When cubic BaTiO3(100) in Pm-3m (outermost layer BaO, subsurface TiO2, from the bulk band edges) is calculated with r2SCAN, the ionization energy is 2.9 eV.
When the selenium self-interstitial in Cu2SiSe3 in Cc is calculated with r2SCAN with HSE06 band edges (remark: further charges may be stable), the ε(0/2−) − E_v is 1.20 eV and the E_c − ε(0/2−) is 0.19 eV.
We ran r2SCAN on the (001) surface of Sm3Os in Pnma (ending in 2 Sm over Sm) and found that its specific surface energy is 1.2 J/m².
When a neutral fluorine vacancy defect in Sb3O2F5 in P2/c (site 4g at 0.16 0.23 0.95, F-rich) is calculated with r2SCAN+rVV10, the defect formation energy is 4.6 eV.
When magnesium substituting for dysprosium in rubidium dysprosium oxide RbDyO2 in R-3m (in the growth that favours it most) is calculated with r2SCAN with HSE06 band edges, the defect formation energy at mid-gap is 0.42 eV.
When zirconium substituting for scandium in copper scandium sulfide CuScS2 in P3m1 is calculated with DD-RSH-CAM, the ε(+/0) − E_v is 1.76 eV, the E_c − ε(+/0) is 0.51 eV, the ε(0/−) − E_v is 2.21 eV and the E_c − ε(0/−) is 0.06 eV.
We ran r2SCAN on the (100) face of Y3Rh3Ga8 intermetallic in Immm (outermost layer Y3Rh3Ga8, subsurface Y3Rh3Ga8) and found that its specific surface energy is 1.4 J/m².
When U2O2Te(101) in I4/mmm (outermost layer U, subsurface O) is calculated with r2SCAN, the magnetization integrated within the sphere around each topmost U atom is 2.14 Bohr magnetons.
When a neutral vanadium vacancy defect in zirconium vanadium carbide Zr3V3C in Fd-3m (site 32e at 0.2 0.2 0.2, V-rich) is calculated with r2SCAN, the defect formation energy is 1.8 eV.
When K on Ba's site in BaMo4O8(PO4)2 in I-42m is calculated with r2SCAN with HSE06 band edges (remark: further charges may be stable), the ε(0/−) − E_v is 1.48 eV and the E_c − ε(0/−) is 1.74 eV.
When a gallium vacancy defect in scandium gallium nitride ScGa7N8 in Cm (site 4b at 0.34 0.25 0.17) is calculated with HSE06 (remark: further charges may be stable), the ε(2−/3−) − E_v is 2.43 eV and the E_c − ε(2−/3−) is 0.96 eV.
When the (110) surface of TaRuAs in F-43m (ending in TaRuAs over TaRuAs, from the bulk band edges) is calculated with HSE06, the electron affinity is 3.0 eV.
When fluorine substituting for oxygen in ThOSe in P4/nmm (in the growth that favours it most) is calculated with r2SCAN with HSE06 band edges (remark: Its formation energy is below zero at every Fermi level, so either the crystal takes up this defect in bulk, or a competing phase that would limit it isn't listed), the E_f(q = +1, E_F = E_VBM) is -1.86 eV and the E_f(q = 0, E_F = E_VBM) is -0.27 eV.
We ran r2SCAN+rVV10 with HSE06 band edges on a gallium vacancy defect in silver indium gallium selenide Ag3InGa2Se6 in I-4 (site 2b at 0 0 0.5) and found that its zero-phonon line for hole capture in charge state -2 is 0.78 eV, its E_rel (h⁺ capture at q = -2) is 0.07 eV, its PL band maximum ħω_max for radiative capture of a VBM hole in charge state -2 is 0.71 eV and its emission FWHM at 300 K for hole capture in charge state -2 is 0.14 eV.
We ran r2SCAN with HSE06 band edges on Ge vacancy in Pb3GeO5 in P21 (in the growth that favours it most) and found that its E_f(q = -4, E_F = E_VBM) is 9.89 eV.
We ran HSE06 on the magnesium self-interstitial in magnesium copper arsenide MgCuAs in P4/nmm (remark: further charges may be stable) and found that its ε(2+/+) − E_v is 0.18 eV, its E_c − ε(2+/+) is 0.05 eV, its ε(+/0) − E_v is 0.22 eV and its E_c − ε(+/0) is 0.01 eV.
When the (11-20) surface of K6CoSe4 in P63mc (ending in K over KSe) is calculated with r2SCAN+rVV10, the calculated energy gap at the surface is 1.62 eV.
When a hydrogen interstitial defect next to a fluorine vacancy defect in calcium fluoride CaF2 in Fm-3m is calculated with HSE06 (remark: the atom fills the vacancy; shallow levels aren't counted), the most negative stable charge state is 0 e.
When a neutral Ag vacancy in SrAg2F8 in I422 (Ag-rich) is calculated with r2SCAN, the defect formation energy is 6.4 eV.
We ran r2SCAN on the (001) face of magnesium zinc oxide Mg3ZnO4 in Pmmm (outermost layer a half layer of ZnO, subsurface MgO) and found that its calculated energy gap at the surface is 2.93 eV.
When Li on Ca's site in pseudowollastonite (CaSiO3) in C2/c (site 4e at 0 0.66 0.25) is calculated with r2SCAN with HSE06 band edges (remark: further charges may be stable), the E_ZPL (electron capture, initial charge 0) is 4.76 eV, the relaxation energy for electron capture in charge state 0 is 1.68 eV, the average phonon energy for electron capture in charge state 0 is 73 meV, the classical nonradiative multiphonon (NMP) barrier for electron capture in charge state 0 is 1.40 eV, the emission peak energy for radiative electron capture in charge state 0 is 3.08 eV and the PL FWHM (300 K, electron capture, initial charge 0) is 0.87 eV.
When a configurationally random alloy of La2SnZrO7 in Fd-3m is calculated with HSE06, the calculated electronic band gap is 5.4 eV.
When Nd on Cd's site in MgCdTeSe in R3m (in the growth that favours it most) is calculated with r2SCAN+rVV10 with HSE06 band edges (remark: further charges may be stable), the E_f(q = +1, E_F = E_VBM) is 0.46 eV, the E_f(q = -1, E_F = E_VBM) is 3.89 eV and the E_f(q = -2, E_F = E_VBM) is 6.41 eV.
When titanium substituting for aluminum next to silicon substituting for aluminum in α-Al2O3 in R-3c is calculated with r2SCAN (remark: some electrons of Si_Al(-2) may be the host's own), the complex binding energy (Si(Al)[2−] + Ti(Al)[−] ⇌ (Si(Al)-Ti(Al))[3−], positive if bound) is 0.05 eV.
When K2Mg2Si2O7(0001) in P-31m (outermost layer a half layer of K2O, subsurface Si, from the bulk band edges) is calculated with HSE06, the ionization energy is 5.5 eV.
We ran r2SCAN on the zirconium cobalt phosphide Zr2Co12P7 in P-6 and found that its formation enthalpy is -0.7 eV atom⁻¹.
When nitrogen at a substitutional site in t-Se (in the growth that favours it most) is calculated with r2SCAN+rVV10 with HSE06 band edges, the E_f(q = +1, E_F = E_VBM) is 3.37 eV, the E_f(q = 0, E_F = E_VBM) is 3.56 eV and the E_f(q = -1, E_F = E_VBM) is 4.16 eV.
When Bi2Ge3Te6(01-15) in R3m (outermost layer Ge, subsurface Te, Te, Bi and Ge) is calculated with r2SCAN+rVV10, the work function is 4.5 eV.
When Fe on Sc's site in Ca2ScSbO6 in P21/c is calculated with r2SCAN with HSE06 band edges (remark: further charges may be stable), the number of unpaired electrons in the +2 charge state is 3, the number of unpaired electrons in the +1 charge state is 4, the number of unpaired electrons in the 0 charge state is 5, the number of unpaired electrons in the -1 charge state is 4 and the number of unpaired electrons in the -3 charge state is 4.
We ran r2SCAN with HSE06 band edges on lithium substituting for calcium in calcium magnesium oxide Ca3MgO4 in Cmmm (site 2a at 0 0 0) and found that its ε(0/−) − E_v is 0.78 eV and its E_c − ε(0/−) is 4.84 eV.
We ran r2SCAN on a dilute Al solute in HfPdSb in Pnma (remark: it replaces Sb) and found that its ΔH_sol at saturation is -0.41 eV and its solute-induced volume change is -5.4 Å³ per solute atom.
When chlorine substituting for oxygen in H-LaBO3 in P2_1/m (site 2e at 0.83 0.25 0.88) is calculated with DD-RSH-CAM, the ε(+/0) − E_v is 5.79 eV, the E_c − ε(+/0) is 2.32 eV, the ε(0/−) − E_v is 5.94 eV and the E_c − ε(0/−) is 2.17 eV.